Computed values

harmonic transition-state theory on RPBE//rev-vdW-DF2 predicts that the reaction Mo(Cp)* + O* → Mo* + cyclo[CH(O)CHCHCHCH]* on Mo(110) (remark: an adsorbate's ring lies on the surface, and has nearly left its metal; the saddle has no imaginary mode on a rigid slab; the saddle is only one stage's, and another may be higher; a lower path, on which other bonds change too, may exist; the barrier may be far too high, as the path may not begin at the reactant's lowest pose; DFT didn't follow the whole path) has a log10 of the forward rate constant in s⁻¹ at 200 °C, per site at unit coverages of -13.1, a log10 of the forward rate constant in s⁻¹ at 300 °C, per site at unit coverages of -8.7 and a log10 of the forward rate constant in s⁻¹ at 400 °C, per site at unit coverages of -5.7.
ωB97M-V//ωB97X-D3(BJ) predicts that gaseous AlMe2(AsH3)⁻ (in loosely held pieces, anion of: (arsine)dimethylaluminium) has a multiplicity of the most stable spin state of 1.
DFT (PBEsol) predicts that a kink in the A-type step on the (111) surface of cubic Ir (Fm-3m, #225) (kinked (9 7 13) surface without reconstruction, kink separation 6.8 Å, terraces of width 9.1 Å, 11-coordinate iridium atom counting bonds up to 3.25 Å) has a z − z_bulk (z along the outward normal of the vicinal surface) of 0.07 angstrom, a mean bond-length relaxation (d − d_bulk)/d_bulk of -0.2 % and a centroid of the occupied d-projected DOS with respect to E_F of -3.61 eV.
DFT (r2SCAN) predicts that the C_O defect in corundum (Al₂O₃) (net magnetization 1 μB (q = +3), 0 μB (q = +2)) (remark: it has rearranged away from the named sites; such barriers missed their lab check, and real ones can be far lower) has a Marcus-theory energy barrier to electron capture, initial charge +3 of 2.29 eV, an E_b,p (classical, CC diagram, q = +2 before capture) of 0.00 eV and a non-radiative hole-capture barrier by Marcus theory, starting from charge state +2 of 0.00 eV.
r2SCAN+rVV10 gives the reaction Si-O + NH3 → Si-NH2 + H-O of one molecule with one Si-O bond in densified amorphous SiO2 (at one 1.63 Å bond picked for a low product, with the attacked Si bonded to 4 O, and the leaving O to 2 Si at an angle of 138° to the bond, with the molecule beside it, before it reacts) (remark: the glass is a bond-switching model; other bonds change too) a Si–O distance (attacked atom to leaving atom) of 1.62 angstrom, a distance between the attacked Si and the N of the molecule of 3.09 angstrom, a separation between the incoming molecule's N and the transferred H of 1.01 angstrom and a d(O_leaving–H_transferred) of 3.43 angstrom.
harmonic transition-state theory on optB88-vdW//rev-vdW-DF2 gives the reaction CH3CH(CH3)N* → CH3C(CH3)N* + H* on Al/Cu-terminated θ-CuAl2(101) (remark: the same calculation in rev-vdW-DF2 missed its lab check on barriers) a log10 of the forward rate coefficient in s⁻¹ at 200 °C of -0.1, a log10 of the forward rate coefficient in s⁻¹ at 300 °C of 2.2, a log10 of the forward rate coefficient in s⁻¹ at 400 °C of 3.8 and a log10(k_rev/s⁻¹) at 300 °C, per site at unit coverages of 4.8.
DFT (PBEsol) predicts that interfacial Nb in the Cu(111)/N-TiN(111) coincidence interface (N-terminated TiN) (1 solute per 0.66 nm², 4:3 surface unit cell match, twist angle 30°, TiN strain -2.4% and -2.4%) (remark: not checked against measurements; an idealized interface, with no sites tried inside the TiN; may depend strongly on the coverage; the two sides sheared, so it depends on the coverage) has a minimum segregation energy over all sites, relative to a substitutional site in bulk Cu (negative if bound) of -2.57 eV.
DFT (r2SCAN) gives Cu diffusion along the coincidence-site-lattice interface between Ru(0001) and Ti-terminated TiN(111) (16:13 supercell match, relative rotation 13.9°, with the strain (0.3% and 0.3%) applied to TiN) (remark: this method missed its lab check; an idealized interface) an E_seg relative to the most stable bulk Ru site (negative = bound) of -0.62 eV.